With DFT-PBEsol, we obtain for MgScGaS4 in Imma a polycrystalline transverse sound velocity of 3.364 km/s and an elastic Debye temperature θ_D of 413.7 K.